Calculated properties

With r2SCAN, we obtain for monoclinic LiVO$_{3}$ (space group No. 14) (temperature: 300) a max. principal κ$_{L}$ (300 K, BTE, r2SCAN) of 2.33 W/m-K, a r2SCAN-BTE orientationally averaged lattice thermal conductivity at room temperature in the isotopically pure limit of 1.63 W/m-K, a 4-phonon to total scattering rate ratio for heat-carrying modes (phonon BTE, r2SCAN, 300 K) of 19.0 %, a κ-weighted median phonon MFP (r2SCAN, BTE, 300 K) of 2.9 nm, a BTE-calculated LTC along the a axis at room temperature using r2SCAN of 2.33 W/m-K and a lattice thermal conductivity along the b axis at room temperature (BTE, r2SCAN) of 1.36 W/m-K.
With r2SCAN, we obtain for rutile GeO$_{2}$ (space group No. 136) a max. principal κ$_{L}$ (300 K, BTE, r2SCAN) of 62.27 W/m-K.
With r2SCAN+rVV10, we obtain for Cs2CdGeSe4 (space group C2/c) (temperature: 300) a max. principal κ$_{L}$ (300 K, BTE, r2SCAN) of 0.33 W/m-K, a r2SCAN-BTE orientationally averaged lattice thermal conductivity at room temperature in the isotopically pure limit of 0.30 W/m-K, a 4-phonon to total scattering rate ratio for heat-carrying modes (phonon BTE, r2SCAN, 300 K) of 19.9 %, a κ-weighted median phonon MFP (r2SCAN, BTE, 300 K) of 13.1 nm, a BTE-calculated LTC along the a axis at room temperature using r2SCAN of 0.33 W/m-K and a lattice thermal conductivity along the b axis at room temperature (BTE, r2SCAN) of 0.33 W/m-K.
With r2SCAN+rVV10, we obtain for rhombohedral Bi$_{2}$Te$_{3}$ (temperature: 300) a max. principal κ$_{L}$ (300 K, BTE, r2SCAN) of 2.21 W/m-K, a r2SCAN-BTE orientationally averaged lattice thermal conductivity at room temperature in the isotopically pure limit of 1.73 W/m-K, a 4-phonon to total scattering rate ratio for heat-carrying modes (phonon BTE, r2SCAN, 300 K) of 8.8 %, a κ-weighted median phonon MFP (r2SCAN, BTE, 300 K) of 23.7 nm, a BTE-calculated LTC along the a axis at room temperature using r2SCAN of 2.21 W/m-K and a lattice thermal conductivity along the b axis at room temperature (BTE, r2SCAN) of 2.21 W/m-K. Measurements on it find a thermal conductivity of 2 W/(m K) (single crystal, 2.3e+19 carriers per cm³, in the basal plane, 300 K, n-type).
With r2SCAN+rVV10, we obtain for CuAuAs2Te2 (space group P21/c) a max. principal κ$_{L}$ (300 K, BTE, r2SCAN) of 2.15 W/m-K.
Calculations on YZr2Ni3InBi2 (space group Imm2) (temperature: 300) with r2SCAN+rVV10 yield a max. principal κ$_{L}$ (300 K, BTE, r2SCAN) of 7.55 W/m-K, a r2SCAN-BTE orientationally averaged lattice thermal conductivity at room temperature in the isotopically pure limit of 6.92 W/m-K, a 4-phonon to total scattering rate ratio for heat-carrying modes (phonon BTE, r2SCAN, 300 K) of 3.0 %, a κ-weighted median phonon MFP (r2SCAN, BTE, 300 K) of 58.4 nm, a BTE-calculated LTC along the a axis at room temperature using r2SCAN of 6.98 W/m-K and a lattice thermal conductivity along the b axis at room temperature (BTE, r2SCAN) of 6.01 W/m-K.
With r2SCAN, we obtain for monoclinic Ir$_{2}$Pt$_{3}$P$_{10}$ (space group No. 14) (temperature: 300) a max. principal κ$_{L}$ (300 K, BTE, r2SCAN) of 49.67 W/m-K, a r2SCAN-BTE orientationally averaged lattice thermal conductivity at room temperature in the isotopically pure limit of 42.94 W/m-K, a 4-phonon to total scattering rate ratio for heat-carrying modes (phonon BTE, r2SCAN, 300 K) of 2.0 %, a κ-weighted median phonon MFP (r2SCAN, BTE, 300 K) of 233.1 nm, a BTE-calculated LTC along the a axis at room temperature using r2SCAN of 30.97 W/m-K and a lattice thermal conductivity along the b axis at room temperature (BTE, r2SCAN) of 49.67 W/m-K.
With r2SCAN, we obtain for rhombohedral CsTa3O8 (space group R-3c) (temperature: 300) a max. principal κ$_{L}$ (300 K, BTE, r2SCAN) of 3.46 W/m-K, a r2SCAN-BTE orientationally averaged lattice thermal conductivity at room temperature in the isotopically pure limit of 2.33 W/m-K, a 4-phonon to total scattering rate ratio for heat-carrying modes (phonon BTE, r2SCAN, 300 K) of 8.8 %, a κ-weighted median phonon MFP (r2SCAN, BTE, 300 K) of 50.0 nm, a BTE-calculated LTC along the a axis at room temperature using r2SCAN of 1.77 W/m-K and a lattice thermal conductivity along the b axis at room temperature (BTE, r2SCAN) of 1.77 W/m-K.
Calculations on PdPtS2 (space group I4122) (temperature: 300) with r2SCAN yield a max. principal κ$_{L}$ (300 K, BTE, r2SCAN) of 39.06 W/m-K, a r2SCAN-BTE orientationally averaged lattice thermal conductivity at room temperature in the isotopically pure limit of 40.76 W/m-K, a 4-phonon to total scattering rate ratio for heat-carrying modes (phonon BTE, r2SCAN, 300 K) of 13.2 %, a κ-weighted median phonon MFP (r2SCAN, BTE, 300 K) of 159.2 nm, a BTE-calculated LTC along the a axis at room temperature using r2SCAN of 39.06 W/m-K and a lattice thermal conductivity along the b axis at room temperature (BTE, r2SCAN) of 39.06 W/m-K.
Calculations on tetragonal YOF (space group P4/nmm) (temperature: 300) with r2SCAN yield a max. principal κ$_{L}$ (300 K, BTE, r2SCAN) of 6.60 W/m-K, a r2SCAN-BTE orientationally averaged lattice thermal conductivity at room temperature in the isotopically pure limit of 5.60 W/m-K, a 4-phonon to total scattering rate ratio for heat-carrying modes (phonon BTE, r2SCAN, 300 K) of 10.0 %, a κ-weighted median phonon MFP (r2SCAN, BTE, 300 K) of 3.9 nm, a BTE-calculated LTC along the a axis at room temperature using r2SCAN of 6.60 W/m-K and a lattice thermal conductivity along the b axis at room temperature (BTE, r2SCAN) of 6.60 W/m-K.
Calculations on zinc-blende InAs (space group F-43m) with r2SCAN+rVV10 yield a max. principal κ$_{L}$ (300 K, BTE, r2SCAN) of 26.81 W/m-K and an isotope effect P = κ$_{pure}$/κ$_{nat}$ − 1 on the lattice thermal conductivity at room temperature in vdW-corrected r2SCAN of 0.2 %.
With r2SCAN, we obtain for monoclinic Be$_{2}$B$_{2}$O$_{5}$ (space group No. 4) (temperature: 300) a max. principal κ$_{L}$ (300 K, BTE, r2SCAN) of 101.38 W/m-K, a r2SCAN-BTE orientationally averaged lattice thermal conductivity at room temperature in the isotopically pure limit of 78.42 W/m-K, a 4-phonon to total scattering rate ratio for heat-carrying modes (phonon BTE, r2SCAN, 300 K) of 2.0 %, a κ-weighted median phonon MFP (r2SCAN, BTE, 300 K) of 151.0 nm, a BTE-calculated LTC along the a axis at room temperature using r2SCAN of 66.78 W/m-K and a lattice thermal conductivity along the b axis at room temperature (BTE, r2SCAN) of 101.38 W/m-K.
Calculations on monoclinic Cu$_{2}$ZnGeTeS$_{3}$ (space group No. 8) with r2SCAN yield a max. principal κ$_{L}$ (300 K, BTE, r2SCAN) of 7.29 W/m-K.
With r2SCAN, we obtain for triclinic Cs$_{4}$BiSb$_{3}$ (space group No. 2) a max. principal κ$_{L}$ (300 K, BTE, r2SCAN) of 0.44 W/m-K.
Calculations on cubic Zn$_{4}$Te$_{3}$Se (space group No. 215) (temperature: 300, grain: 50) with r2SCAN+rVV10 yield a max. principal κ$_{L}$ (300 K, BTE, r2SCAN) of 13.15 W/m-K, a r2SCAN-BTE orientationally averaged lattice thermal conductivity at room temperature in the isotopically pure limit of 13.59 W/m-K, a 4-phonon to total scattering rate ratio for heat-carrying modes (phonon BTE, r2SCAN, 300 K) of 17.1 %, a κ-weighted median phonon MFP (r2SCAN, BTE, 300 K) of 206.0 nm, a BTE-calculated LTC along the a axis at room temperature using r2SCAN of 13.15 W/m-K and a lattice thermal conductivity along the b axis at room temperature (BTE, r2SCAN) of 13.15 W/m-K.
Calculations on FeAl3N4 (space group P-43m) (temperature: 300) with r2SCAN (remark: without scattering by spins) yield a max. principal κ$_{L}$ (300 K, BTE, r2SCAN) of 136.55 W/m-K, a r2SCAN-BTE orientationally averaged lattice thermal conductivity at room temperature in the isotopically pure limit of 138.96 W/m-K, a BTE-calculated LTC along the a axis at room temperature using r2SCAN of 136.55 W/m-K, a lattice thermal conductivity along the b axis at room temperature (BTE, r2SCAN) of 136.55 W/m-K and a c-axis κ$_{lat}$ at room temperature from first-principles Boltzmann transport (r²SCAN) of 136.55 W/m-K.
Calculations on MgZnSe2 (space group Pmc21) (temperature: 300) with r2SCAN+rVV10 yield a max. principal κ$_{L}$ (300 K, BTE, r2SCAN) of 12.67 W/m-K, a r2SCAN-BTE orientationally averaged lattice thermal conductivity at room temperature in the isotopically pure limit of 11.50 W/m-K, a 4-phonon to total scattering rate ratio for heat-carrying modes (phonon BTE, r2SCAN, 300 K) of 16.5 %, a κ-weighted median phonon MFP (r2SCAN, BTE, 300 K) of 82.1 nm, a BTE-calculated LTC along the a axis at room temperature using r2SCAN of 12.67 W/m-K and a lattice thermal conductivity along the b axis at room temperature (BTE, r2SCAN) of 8.68 W/m-K.
Calculations on orthorhombic ZnSn$_{2}$O$_{5}$ (space group No. 31) (temperature: 300) with r2SCAN yield a max. principal κ$_{L}$ (300 K, BTE, r2SCAN) of 28.46 W/m-K, a r2SCAN-BTE orientationally averaged lattice thermal conductivity at room temperature in the isotopically pure limit of 18.21 W/m-K, a 4-phonon to total scattering rate ratio for heat-carrying modes (phonon BTE, r2SCAN, 300 K) of 4.3 %, a κ-weighted median phonon MFP (r2SCAN, BTE, 300 K) of 82.7 nm, a BTE-calculated LTC along the a axis at room temperature using r2SCAN of 28.46 W/m-K and a lattice thermal conductivity along the b axis at room temperature (BTE, r2SCAN) of 9.73 W/m-K.
Calculations on half-Heusler ZrNiGe (space group No. 216) (temperature: 300) with r2SCAN yield a max. principal κ$_{L}$ (300 K, BTE, r2SCAN) of 20.52 W/m-K, a r2SCAN-BTE orientationally averaged lattice thermal conductivity at room temperature in the isotopically pure limit of 24.44 W/m-K, a 4-phonon to total scattering rate ratio for heat-carrying modes (phonon BTE, r2SCAN, 300 K) of 5.6 %, a κ-weighted median phonon MFP (r2SCAN, BTE, 300 K) of 47.6 nm, a BTE-calculated LTC along the a axis at room temperature using r2SCAN of 20.52 W/m-K and a lattice thermal conductivity along the b axis at room temperature (BTE, r2SCAN) of 20.52 W/m-K.
Calculations on trigonal Mg$_{2}$HgTe$_{3}$ (space group No. 144) (temperature: 300) with r2SCAN yield a max. principal κ$_{L}$ (300 K, BTE, r2SCAN) of 1.26 W/m-K, a r2SCAN-BTE orientationally averaged lattice thermal conductivity at room temperature in the isotopically pure limit of 1.26 W/m-K, a 4-phonon to total scattering rate ratio for heat-carrying modes (phonon BTE, r2SCAN, 300 K) of 22.0 %, a κ-weighted median phonon MFP (r2SCAN, BTE, 300 K) of 101.7 nm, a BTE-calculated LTC along the a axis at room temperature using r2SCAN of 1.26 W/m-K and a lattice thermal conductivity along the b axis at room temperature (BTE, r2SCAN) of 1.26 W/m-K.
With r2SCAN, we obtain for AgScTe2 (space group P-421m) a max. principal κ$_{L}$ (300 K, BTE, r2SCAN) of 1.10 W/m-K.
Calculations on monoclinic Cs$_{2}$AgIn$_{2}$GaTe$_{6}$ (space group No. 15) (temperature: 300) with r2SCAN yield a max. principal κ$_{L}$ (300 K, BTE, r2SCAN) of 0.40 W/m-K, a r2SCAN-BTE orientationally averaged lattice thermal conductivity at room temperature in the isotopically pure limit of 0.34 W/m-K, a 4-phonon to total scattering rate ratio for heat-carrying modes (phonon BTE, r2SCAN, 300 K) of 20.2 %, a κ-weighted median phonon MFP (r2SCAN, BTE, 300 K) of 20.3 nm, a BTE-calculated LTC along the a axis at room temperature using r2SCAN of 0.40 W/m-K and a lattice thermal conductivity along the b axis at room temperature (BTE, r2SCAN) of 0.40 W/m-K.
Calculations on CuZn2GaSe4 (space group I-4) (temperature: 300) with r2SCAN yield a max. principal κ$_{L}$ (300 K, BTE, r2SCAN) of 9.50 W/m-K, a r2SCAN-BTE orientationally averaged lattice thermal conductivity at room temperature in the isotopically pure limit of 9.55 W/m-K, a 4-phonon to total scattering rate ratio for heat-carrying modes (phonon BTE, r2SCAN, 300 K) of 12.9 %, a κ-weighted median phonon MFP (r2SCAN, BTE, 300 K) of 164.4 nm, a BTE-calculated LTC along the a axis at room temperature using r2SCAN of 9.50 W/m-K and a lattice thermal conductivity along the b axis at room temperature (BTE, r2SCAN) of 9.50 W/m-K.
Calculations on tetragonal AlC$_{2}$P (space group No. 115) (temperature: 300, grain: 20) with r2SCAN yield a max. principal κ$_{L}$ (300 K, BTE, r2SCAN) of 298.11 W/m-K, a r2SCAN-BTE orientationally averaged lattice thermal conductivity at room temperature in the isotopically pure limit of 280.29 W/m-K, a 4-phonon to total scattering rate ratio for heat-carrying modes (phonon BTE, r2SCAN, 300 K) of 2.0 %, a κ-weighted median phonon MFP (r2SCAN, BTE, 300 K) of 217.1 nm, a BTE-calculated LTC along the a axis at room temperature using r2SCAN of 298.11 W/m-K and a lattice thermal conductivity along the b axis at room temperature (BTE, r2SCAN) of 298.11 W/m-K.